monoclinic Al6As4SbP in Cm | WC | hole effective mass m_h* harmonically averaged over directions: 0.236 m_e | mixing energy relative to Al3As2Sb and Al3As2P in the Imm2 structure: 8.900 meV per atom
orthorhombic ordered W0.5Mo0.5O2 in Cmmm | PBEsol+U | electronic DOS in a window of about ±0.2 eV centered on the Fermi energy: 0.289 states/eV per atom
monoclinic SnGe2N4 in P2_1/m | PBEsol | mean atomic volume: 13.7 Å3/atom
hexagonal Cu3Sn in P6_3/mmc | r2SCAN | electronic DOS in a window of about ±0.2 eV centered on the Fermi energy: 0.248 states/eV per atom
Ga3P2As in I-4m2, (100) surface, 7.8 Å film | vdW-DF-C09 | conduction band minimum below the vacuum level: 4.05 eV
CuNi3 in Pm-3m, (111) surface, 4.0 Å film | PBEsol | surface energy σ: 2.12 J/m^2
orthorhombic TiNiGe in Pnma | TPSS (remark: doubtful: it includes the strain energy of another functional's geometry) | ΔH_f: -0.73 eV per atom
rhombohedral TiBiRu2O6 in R3 | PBEsol | electronic DOS in a window of about ±0.4 eV centered on the Fermi energy: 0.515 states/eV per atom | near-E_F spin polarization: -30.63 % | highest spin magnetic moment among all atomic sites: 0.368 μ_B